DFT results

[derived from the RPA on the spins' coupling (on r2SCAN+U's orbitals)] thortveitite-type Mn2As2O7 (remark: too small to rank the orders): lead of the best antiparallel order over parallel spins by the RPA = 2.8 meV per magnetic atom
[derived from the RPA on the spins' coupling (on r2SCAN+U's orbitals)] V2O3 in Ibca: lead of the best antiparallel order over parallel spins by the RPA = 11 meV per magnetic atom
[derived from the RPA on the spins' coupling (on r2SCAN+U's orbitals)] BaMgFe4O7 in Cc: lead of the best antiparallel order over parallel spins by the RPA = 155 meV per magnetic atom
[derived from the RPA on the spins' coupling (on r2SCAN+U's orbitals)] pyrochlore Lu2V2O7 (remark: too small to rank the orders): lead of the best antiparallel order over parallel spins by the RPA = -3.6 meV per magnetic atom